DFT results

When a (10-10)-oriented surface of Ga3Bi in P63/mmc, No. 194 (5.7 Å thick film) is calculated with OFR2 (remark: doubtful), the average DOS within approximately ±0.2 eV of the Fermi level is 0.412 states/eV per atom.
We ran r2SCAN-L on Sb substituting for Sn (site 1 of 8) in AuCuSn2 in P3m1 (1 in 24) (remark: doubtful: it includes the strain energy of another functional's geometry) and found that its substitution energy is 0.18 eV.
When the (100) surface of ScHfTaO6 in P42nm (9.6 Å film) is calculated with DFT (r2SCAN), the EA is 3.93 eV.
When neutral S on the Ga site (next to 1 Ga, 2 S and 1 Se) in a sheet of ordered GaSe0.5S0.5 (supercell of 32 atoms) is calculated with vdW-DF2 (remark: doubtful), the E_vac − E_VBM is 6.00 eV.
We ran hybrid DFT (HSE06) on the (10-10) surface of Y6RuSb2 in P-62m (21.1 Å film) and found that its theoretical VBM–CBM gap is 0.00 eV.
When a Cd substitutional on vanadium in MgV2O5 in Cmcm, No. 63 (8.33% Cd-doped) is calculated with DD-RSH-CAM, the theoretical E_LUMO − E_HOMO is 2.330 eV, the total magnetization of the cell is 9 μB and the largest atomic spin magnetic moment is 0.828 μB.
We ran DFT (PBEsol) on a Sb substitutional on Cu in chalcopyrite copper gallium sulfide (1/8 substitution) and found that its substitution energy is 3.04 eV.
When K2CaSn2S4 in C2/m is calculated with N12-SX, the theoretical smallest valence-to-conduction band gap at the same k-point is 1.790 eV.
When a N substitutional on O in aluminum niobate (AlNbO4) in F-43m, No. 216 (1/16 substitution) is calculated with MS-PBEl (remark: doubtful: differences from other cells or methods may come from unequal k-meshes, smearings or other settings), the largest atomic spin magnetic moment is 0.581 μB.
When Mn5Fe2 in C2/c, No. 15 is calculated with TM (remark: doubtful: it includes the strain energy of another functional's geometry), the formation energy is 0.08 eV per atom.
When Sc5Pd4Au in P4/mmm, No. 123 is calculated with PET-OMat-S (machine-learned potential), the Hill-averaged shear modulus G_H is 33.48 GPa, the Young's modulus (Voigt–Reuss–Hill average) is 91.06 GPa, the elastic stiffness c11 is 137.1 GPa, the elastic stiffness c12 is 92.98 GPa, the elastic stiffness c13 is 94.44 GPa and the elastic stiffness c33 is 138.6 GPa.
When a Ga substitutional on Ni in nickel trialuminide (NiAl3) in Pnma, No. 62 (1/8 substitution) is calculated with DFT (r2SCAN), the average DOS within approximately ±0.4 eV of the Fermi level is 0.250 states/eV per atom.
We ran MS-PBEl on a (100)-oriented surface of TaWMo in I4mm, No. 107 (12.7 Å thick film) (remark: doubtful: it includes the strain energy of another functional's geometry) and found that its surface energy σ is 3.86 J m⁻².
We ran DFT (PBEsol) on ordered LiBa0.5Sr0.5Bi in P-3m1, No. 164 and found that its hole effective mass m_h* harmonically averaged over directions is 0.100 m0, its Hill-averaged shear modulus G_H is 23.79 GPa, its Young's modulus (Voigt–Reuss–Hill average) is 56.68 GPa, its elastic stiffness c11 is 70.66 GPa and its elastic stiffness c12 is 11.83 GPa.
We ran DFT (PBEsol) on ordered Sc0.4In0.2Ga0.4N in C2/m, No. 12 and found that its θ_D from the mean sound velocity is 647.7 K.
When a neutral Si-site vacancy (site 3 of 3) in GeSi2 in Fmmm, No. 69 (60-atom simulation cell, Si-rich chemical potentials) is calculated with PET-OMat-S (machine-learned potential), the E_f is 2.89 eV.